According to r2SCAN+U, F6K2RbV in P21/c has a formation enthalpy of -3.15 eV per atom.
According to DFT-r2SCAN, MnTe6Ti3 in R-3 has a formation enthalpy of -0.79 eV per atom.
According to r2SCAN+U, CoCs2O12P4 in P21/c has a formation enthalpy of -2.41 eV per atom.
According to r2SCAN+rVV10, C5H22B11NSn in P-1 has a formation enthalpy of -0.14 eV per atom.
At the r2SCAN+rVV10 level, Na3Sb2ScTe6 in C2/m shows a formation enthalpy of -0.82 eV per atom.
According to DFT-r2SCAN, BiCu2S3 in Fdd2 has a formation enthalpy of -0.28 eV per atom.
According to DFT-r2SCAN, CaRhSc in P4/nmm has a formation enthalpy of -0.60 eV per atom.
According to DFT-r2SCAN, SrMgIn4 in Immm has a formation enthalpy of -0.34 eV per atom.
According to DFT-r2SCAN, Ti3RhGa2 in P4/mmm has a formation enthalpy of -0.59 eV per atom.
At the DFT-r2SCAN level, Ba3LaO9Ti2 in P-3m1 shows a formation enthalpy of -3.20 eV per atom.
According to DFT-r2SCAN, LiO24P6SbSn3 in R3 has a formation enthalpy of -2.19 eV per atom.
According to DFT-r2SCAN, Ni3V2Se8 in Pbam has a formation enthalpy of -0.60 eV per atom.
At the r2SCAN+U level, CeCl6NaPu in P42nm shows a formation enthalpy of -2.41 eV per atom.
According to DFT-r2SCAN, LaPtRhSb2 in P4/nmm has a formation enthalpy of -0.95 eV per atom.
According to r2SCAN+U, F6ScU in Fm-3m has a formation enthalpy of -4.06 eV per atom.
At the DFT-r2SCAN level, AsAuSi in C2 shows a formation enthalpy of -0.13 eV per atom.
According to r2SCAN+rVV10, Sr8Sb4OF2 in I4/mmm has a formation enthalpy of -2.13 eV per atom.
At the DFT-r2SCAN level, BiCeH2Ni in P63/mmc shows a formation enthalpy of -0.56 eV per atom.
According to DFT-r2SCAN, HfTi2 in Cmcm has a formation enthalpy of 0.04 eV per atom.
At the r2SCAN+rVV10 level, AuBr2CsI2 in P21/c shows a formation enthalpy of -0.79 eV per atom.
At the DFT-r2SCAN level, AgAu2Zn2 in P4/mbm shows a formation enthalpy of -0.16 eV per atom.
At the DFT-r2SCAN level, LaNiZn2 in Cmcm shows a formation enthalpy of -0.41 eV per atom.
At the DFT-r2SCAN level, Sc3CuGa3Ge2 in P-62m shows a formation enthalpy of -0.64 eV per atom.
At the DFT-r2SCAN level, B4BaFe4 in P42/n shows a formation enthalpy of -0.03 eV per atom.
At the DFT-r2SCAN level, Mg2Rh5ZnP2 in P4/mbm shows a formation enthalpy of -0.74 eV per atom.
At the DFT-r2SCAN level, F2Hg3Se2 in I213 shows a formation enthalpy of -0.90 eV per atom.
According to DFT-r2SCAN, Nb2Ru3Pd3 in Pmmm has a formation enthalpy of -0.27 eV per atom.
At the r2SCAN+rVV10 level, CdCl6Cs2Ge in Fm-3m shows a formation enthalpy of -1.72 eV per atom.
According to DFT-r2SCAN, Au3Sb2 in C2/c has a formation enthalpy of 0.01 eV per atom.
According to DFT-r2SCAN, IrO4Pt in P2/m has a formation enthalpy of -0.76 eV per atom.
At the DFT-r2SCAN level, CsF10Pm3 in Fm-3m shows a formation enthalpy of -4.26 eV per atom.
According to r2SCAN+U, Mn2O12Yb5 in C2/m has a formation enthalpy of -2.98 eV per atom.